Simulation summary

| formula | space group | system | theory | remark | result |
|---|---|---|---|---|---|
| SrPr$_2$Sc$_2$O$_7$ | No. 4 | - | r²SCAN+rVV10 | 4f moments left out | net spin moment 0.00 μB/atom |
| NH$_4$RbCd$_2$F$_6$ | No. 31 | - | hybrid DFT (HSE06) | - | theoretical minimum direct energy gap 5.36 eV; theoretical E$_{gap}$ with SO coupling 5.35 eV |
| (010) TlAg$_2$Zn$_2$(AsO$_4$)$_3$ surface | No. 15 | - | DFT (r2SCAN) | - | E$_{surf}$ 0.55 J/m2 |
| Ba$_2$Ti$_3$VAs$_4$O$_2$ | No. 65 | - | DFT (r2SCAN) | - | calculated density 5.56 g/cc; signed distance to the hull of all other phases (positive above) -5 meV atom⁻¹; crystal binding energy relative to isolated atoms 5.08 eV/atom; electronic DOS g(E$_F$) 0.12 per eV per atom |
| (110) Pd$_4$S surface | No. 114 | - | DFT (r2SCAN) | - | E$_{surf}$ 1.24 J/m2 |
| Ti$_2$PS$_2$ | No. 166 | - | DFT (r2SCAN) | - | B$_0$ 42 GPa |
| Cd$_3$AsI$_3$ | No. 36 | - | DD-RSH-CAM with spin-orbit coupling | - | theoretical E$_g$^dir − E$_g$ (DD-RSH-CAM) 0.00 eV |
| ScZr$_2$V$_3$N$_3$ | No. 129 | hydrogen at an interstitial site ($\mathrm{H_{i}}$) | DFT (r2SCAN) | - | interstitial hydrogen binding energy 0.42 eV; effective volume of one added hydrogen atom 1.8 Å³; H-induced change in net cell magnetic moment (one atom added) 0.00 μ_B |